DFT results

the sublimation 1/2 In2(C8H18As)2(Et)4(s) → InAsC12H28(g) (C8H18As has SMILES CC(C)(C)[As-]C(C)(C)C), molecular crystal, space group P2/c, 2 formula units per primitive cell / PBE0-D4//rev-vdW-DF2 (remark: the same calculation in rev-vdW-DF2 missed its lab check on differences between like compounds) / enthalpy change on sublimation at 298 K: 159.3 kJ mol⁻¹
ZrSiO4 (space group I41/amd), nitrogen–vacancy complex (NO–VO), charge 0, spin 1/2, about Cs symmetry, nucleus: O with 1 Si at 1.63 Å and 2 Zr at 2.13 to 2.26 Å, 1.63 Å from the atom with the most spin, mean of 2 alike / hybrid DFT (HSE06) (remark: this charge is never the stable one) / principal component of A(¹⁷O) with the smallest absolute value: -17.1 MHz / ¹⁷O HFC principal value A_ii (second largest in magnitude): -17.6 MHz / largest-magnitude principal value of the ¹⁷O hyperfine tensor: -37.3 MHz / core-polarization contribution to the ¹⁷O isotropic hyperfine coupling constant: 5.03 MHz